Computed values

- bare (111)-oriented platinum surface, Cl atom (bonded to Hf) of intact adsorbed HfCl4, adsorbate coverage of 0.94 per nm²: r2SCAN ΔSCF on r2SCAN+rVV10 geometries (remark: not checked against measurements; a charge-transfer final state, so the main line may lie higher) BE(Cl 2p3/2) + Φ(adsorbate-free surface) − BE(Cl 2p3/2, Cl bonded to Hf in HfCl4 gas) -2.31 eV, Cl 2p3/2 BE shift due to final-state effects, referenced to Cl bound to Hf in HfCl4 vapor (WF of the adsorbate-free surface added to the BE) -1.89 eV
- OH-terminated m-HfO2(-111) (terminal OH: 2.3 nm⁻², bridging OH: 2.3 nm⁻²), Cl atom (bonded to Si) of intact adsorbed SiCl2, adsorbate coverage of 0.76 per nm²: HSE06 ΔSCF on r2SCAN+rVV10 geometries (remark: not checked against measurements; at best metastable, as a reacted form is lower) chemical shift ΔE_b of the chlorine 2p3/2 binding energy relative to chlorine bonded to silicon in SiCl2 vapour -2.36 eV
- AlN(10-10), with one F on each top Al and one H on each top N, Cl atom (bonded to Al of the surface; accepting an H bond from N) of reacted BCl3 (split into BCl2F (with F from the slab, with no bond to the surface) and Cl (on Al)), adsorbate coverage of 1.08 per nm²: PBEsol ΔSCF on r2SCAN+rVV10 geometries (remark: not checked against measurements; other products may be lower) chemical shift ΔE_b of the chlorine 2p3/2 binding energy relative to chlorine bonded to boron in BCl3 vapour -1.80 eV
- bare β-Ga2O3(010), Cl atom (in ClMoO2; bonded to Mo, and to Ga of the surface) of reacted MoO2Cl2 (split into ClMoO2 (on Ga and O) and Cl (on Ga)), coverage 0.73 per nm²: r2SCAN ΔSCF on r2SCAN+rVV10 geometries (remark: not checked against measurements; the surface is metastable, as it has a lower form; other products may be lower) chemical shift ΔE_b of the chlorine 2p3/2 binding energy relative to chlorine bonded to molybdenum in MoO2Cl2 vapour -1.54 eV, initial-state contribution to the chlorine 2p3/2 chemical shift from chlorine bonded to molybdenum in MoO2Cl2 vapour -0.43 eV, final-state contribution to the Cl 2p3/2 core-level shift relative to Cl bonded to Mo in gas-phase MoO2Cl2 -1.11 eV
- (101) face of alpha-cristobalite SiO2 carrying 4.9 hydroxyls per square nanometre as single silanols, Cl atom (in C6H18Cl2GeSbSi2; bonded to Ge; accepting an H bond from O; one of 2 alike) of the adsorbed product of the step O-GeCl3* + Sb(SiMe3)3 → O-GeCl2(Sb(SiMe3)2)* + SiMe3Cl (earlier: GeCl4 binds at O-H and loses Cl as HCl), adsorbate coverage of 0.61 per nm²: r2SCAN ΔSCF on r2SCAN+rVV10 geometries (remark: not checked against measurements; the product may have lower forms; less sure, as electrons probably drifted into a level that the hole pulls down) chemical shift ΔE_b of the chlorine 2p3/2 binding energy relative to chlorine bonded to germanium in GeCl4 vapour -1.36 eV, final-state contribution to the Cl 2p3/2 core-level shift relative to Cl bonded to Ge in gas-phase GeCl4 -1.04 eV
- bare (111)-oriented rhodium surface, Cl atom (in Cl2OW; bonded to W) of reacted WOCl4 (split into Cl2OW (on Rh) and 2 × Cl (on Rh)), adsorbate coverage of 1.01 per nm²: PBEsol ΔSCF on r2SCAN+rVV10 geometries (remark: not checked against measurements; other products may be lower) BE(Cl 2p3/2) + Φ(adsorbate-free surface) − BE(Cl 2p3/2, Cl bonded to W in WOCl4 gas) -2.03 eV
- clean In2O3(111) (bixbyite, space group Ia-3), Cl atom (bonded to 2 In of the surface) of reacted HfCl4 (split into Cl3Hf (on In and O) and Cl (on In)), adsorbate coverage of 0.56 per nm²: PBEsol ΔSCF on r2SCAN+rVV10 geometries (remark: not checked against measurements; other products may be lower) chemical shift ΔE_b of the chlorine 2p3/2 binding energy relative to chlorine bonded to hafnium in HfCl4 vapour -2.77 eV
- OH-terminated anatase TiO2(001) (4.7 terminal OH nm⁻²), Cl atom (bonded to Al; accepting an H bond from O) of intact adsorbed AlMe2Cl, adsorbate coverage of 0.78 per nm²: r2SCAN ΔSCF on r2SCAN+rVV10 geometries (remark: not checked against measurements; the real surface's full reconstruction is left out; at best metastable, as a reacted form is lower) ΔBE Cl 2p3/2 vs. gaseous AlMe2Cl reference (Cl bonded to Al) -1.59 eV, initial-state part of the Cl 2p3/2 shift (relative to Cl bonded to Al in gaseous AlMe2Cl) -0.36 eV, final-state (screening) part of the Cl 2p3/2 shift (relative to Cl bonded to Al in gaseous AlMe2Cl) -1.23 eV
- bare TiN(100), Cl atom (bonded to W) of intact adsorbed WOCl4, coverage 0.86 per nm²: r2SCAN ΔSCF on r2SCAN+rVV10 geometries (remark: not checked against measurements; a charge-transfer final state, so the main line may lie higher) BE(Cl 2p3/2) + Φ(adsorbate-free surface) − BE(Cl 2p3/2, Cl bonded to W in WOCl4 gas) -5.42 eV, Cl 2p3/2 BE shift due to final-state effects, referenced to Cl bound to W in WOCl4 vapor (WF of the adsorbate-free surface added to the BE) -1.87 eV
- bare, unpassivated NiSi(010) (space group No. 62, Pnma setting, b shortest), Cl atom (in Cl3Nb; bonded to Nb, and to Si of the surface; Cl-Nb 2.54 Å, Cl-surface Si 2.28 Å) of reacted NbCl5 (split into Cl3Nb (on Ni and Si), Cl (on Si) and Cl (on Ni and Si)), adsorbate coverage of 0.89 per nm²: r2SCAN ΔSCF on r2SCAN+rVV10 geometries (remark: not checked against measurements; the thin slab distorts; the surface is metastable, as it has a lower form; other products may be lower) ΔE_B(Cl 2p3/2) + Φ(adsorbate-free surface), relative to the average over 5 Cl bonded to Nb in gaseous NbCl5 -2.24 eV, initial-state part of the Cl 2p3/2 shift (relative to Cl bonded to Nb in gaseous NbCl5, a mean over 5 such atoms, after adding the adsorbate-free surface's work function) 0.07 eV, final-state (screening) part of the Cl 2p3/2 shift (relative to Cl bonded to Nb in gaseous NbCl5, a mean over 5 such atoms, after adding the adsorbate-free surface's work function) -2.31 eV
- bare (0001)-oriented cobalt surface, Cl atom (bonded to 3 Co of the surface) of the adsorbed product of the step AlCl3 → AlCl2* + Cl*, adsorbate coverage of 1.19 per nm²: r2SCAN ΔSCF on r2SCAN+rVV10 geometries (remark: not checked against measurements; the product may have lower forms) BE(Cl 2p3/2) + Φ(adsorbate-free surface) − BE(Cl 2p3/2, Cl bonded to Al in AlCl3 gas) -2.78 eV, Cl 2p3/2 BE shift, initial-state part (adsorbate-free surface WF added, reference: Cl bonded to Al in gas-phase AlCl3) 0.62 eV, Cl 2p3/2 BE shift due to final-state effects, referenced to Cl bound to Al in AlCl3 vapor (WF of the adsorbate-free surface added to the BE) -3.40 eV
- bare Nb(110), Cl atom (in Cl4Mo; bonded to Mo, and to 3 Nb of the surface; one of 4 alike) of the adsorbed product of the step MoCl5 → MoCl4* + Cl*, coverage 0.81 per nm²: RPBE ΔSCF on r2SCAN+rVV10 geometries (remark: not checked against measurements; the product may have lower forms) BE(Cl 2p3/2) + Φ(adsorbate-free surface) − BE(Cl 2p3/2, Cl bonded to H in HCl gas) -3.03 eV
- clean C54-TiSi2(001), Cl atom (bonded to Ti of the surface; one of 2 alike) of reacted MoCl5 (split into Cl3Mo (on Si and Ti) and 2 × Cl (on Ti)), adsorbate coverage of 0.64 per nm²: r2SCAN ΔSCF on r2SCAN+rVV10 geometries (remark: not checked against measurements; the thin slab distorts; the surface is metastable, as it has a lower form; may be in another magnetic state; other products may be lower) BE(Cl 2p3/2) + Φ(adsorbate-free surface) − BE(Cl 2p3/2, Cl bonded to H in HCl gas) -5.92 eV, Cl 2p3/2 BE shift, initial-state part (adsorbate-free surface WF added, reference: Cl bonded to H in gas-phase HCl) -1.73 eV, Cl 2p3/2 BE shift due to final-state effects, referenced to Cl bound to H in HCl vapor (WF of the adsorbate-free surface added to the BE) -4.19 eV
- clean a-InGaZnO4 slab, Cl atom (bonded to Ta, and to Ga of the surface) of intact adsorbed TaCl5, adsorbate coverage of 0.86 per nm²: HSE06 ΔSCF on r2SCAN+rVV10 geometries (remark: not checked against measurements; one small patch, and a learned potential made the glass; partly dissociated, with a bond stretched by over 18%; a bond of the surface opens) Cl 2p3/2 CLS relative to gas-phase TaCl5 (Cl bonded to Ta, averaged over 5 atoms) -0.48 eV
- non-crystalline Ta2O5 carrying 4.7 OH per nm² of surface, Cl atom (in Cl3Si; bonded to Si; one of 3 alike) of reacted SiCl4 (split into Cl3Si (on O) and Cl (with no bond to the surface)), adsorbate coverage of 0.79 per nm²: HSE06 ΔSCF on r2SCAN+rVV10 geometries (remark: not checked against measurements; one small patch, and a learned potential made the glass; the surface is metastable, as it has a lower form; other products may be lower) chemical shift ΔE_b of the chlorine 2p3/2 binding energy relative to chlorine bonded to silicon in SiCl4 vapour -2.44 eV
- bare (111)-oriented aluminum surface, Cl atom (bonded to Al of the surface) of the adsorbed product of the step SiCl4 → SiCl3* + Cl*, adsorbate coverage of 0.91 per nm²: RPBE ΔSCF on r2SCAN+rVV10 geometries (remark: not checked against measurements; the product may have lower forms) BE(Cl 2p3/2) + Φ(adsorbate-free surface) − BE(Cl 2p3/2, Cl bonded to Si in SiCl4 gas) -4.59 eV
- bare diamond(100) with an (2×1) reconstruction of symmetric dimers, Cl atom (bonded to Mo, and to C of the surface) of intact adsorbed MoO2Cl2, adsorbate coverage of 0.99 per nm²: HSE06 ΔSCF on r2SCAN+rVV10 geometries (remark: not checked against measurements; partly dissociated, with a bond stretched by over 18%) chemical shift ΔE_b of the chlorine 2p3/2 binding energy relative to chlorine bonded to molybdenum in MoO2Cl2 vapour -0.94 eV
- clean (0001)-oriented α-Al2O3 surface, Cl atom (bonded to W; Cl-W 2.27 Å) of intact adsorbed WOCl4, adsorbate coverage of 0.73 per nm²: r2SCAN ΔSCF on r2SCAN+rVV10 geometries (remark: not checked against measurements; partly dissociated, with a bond stretched by over 18%; at best metastable, as a reacted form is lower; a bond of the surface opens; less sure, as electrons probably drifted into a level that the hole pulls down) chemical shift ΔE_b of the chlorine 2p3/2 binding energy relative to chlorine bonded to tungsten in WOCl4 vapour -1.23 eV, final-state contribution to the Cl 2p3/2 core-level shift relative to Cl bonded to W in gas-phase WOCl4 -1.08 eV
- pristine p(2×2)-reconstructed Ge(100) with buckled dimers, Cl atom (bonded to Al; one of 2 alike) of intact adsorbed AlCl3, adsorbate coverage of 0.78 per nm²: HSE06 ΔSCF on r2SCAN+rVV10 geometries (remark: not checked against measurements) chemical shift ΔE_b of the chlorine 2p3/2 binding energy relative to chlorine bonded to aluminum in AlCl3 vapour -2.88 eV
- pristine InP (110) facet, Cl atom (bonded to In of the surface) of reacted SiCl4 (split into Cl3Si (on P) and Cl (on In)), adsorbate coverage of 0.68 per nm²: HSE06 ΔSCF on r2SCAN+rVV10 geometries (remark: not checked against measurements; other products may be lower) chemical shift ΔE_b of the chlorine 2p3/2 binding energy relative to chlorine bonded to silicon in SiCl4 vapour -4.22 eV
- NH2- and NH-covered beta-phase Si3N4(0001) (6.0 and 6.0 per nm², respectively), Cl atom (in Cl3H5HfN3Ti; bonded to Ti; accepting 2 H bonds from N) of the adsorbed product of the step Hf-N-H* + TiCl4 → Hf-N-TiCl3* + HCl (earlier: HfCl4 binds at N-H and loses Cl as HCl, then NH3 replaces the grafted group's Cl with NH2, releasing HCl (three times)), adsorbate coverage of 0.67 per nm²: HSE06 ΔSCF on r2SCAN+rVV10 geometries (remark: not checked against measurements; the product may have lower forms) chemical shift ΔE_b of the chlorine 2p3/2 binding energy relative to chlorine bonded to titanium in TiCl4 vapour -4.82 eV
- bare CoSi2(111), ending in a Si-Co-Si trilayer, Cl atom (bonded to W; Cl-W 2.30 Å) of intact adsorbed WCl5, coverage 0.91 per nm²: PBEsol ΔSCF on r2SCAN+rVV10 geometries (remark: not checked against measurements; may be in another magnetic state; at best metastable, as a reacted form is lower) BE(Cl 2p3/2) + Φ(adsorbate-free surface) − BE(Cl 2p3/2, Cl bonded to H in HCl gas) -4.11 eV
- hydrogen-passivated Si0.5Ge0.5(100)-2×1 surface (one H on each dimer atom), Cl atom (in Cl3In; bonded to In; one of 2 alike) of reacted InCl3 (inserted into a surface Ge-Si bond), adsorbate coverage of 0.82 per nm²: HSE06 ΔSCF on r2SCAN+rVV10 geometries (remark: not checked against measurements; one random arrangement of the alloy; other products may be lower) chemical shift ΔE_b of the chlorine 2p3/2 binding energy relative to chlorine bonded to indium in InCl3 vapour -3.24 eV
- bixbyite-phase Y2O3(111) after hydroxylation, with 3.1 OH/nm² in bridging positions, Cl atom (bonded to 2 Y of the surface) of reacted MoO2Cl2 (split into ClMoO2 (on O and Y) and Cl (on Y)), adsorbate coverage of 0.52 per nm²: PBEsol ΔSCF on r2SCAN+rVV10 geometries (remark: not checked against measurements; other products may be lower) chemical shift ΔE_b of the chlorine 2p3/2 binding energy relative to chlorine bonded to molybdenum in MoO2Cl2 vapour -4.66 eV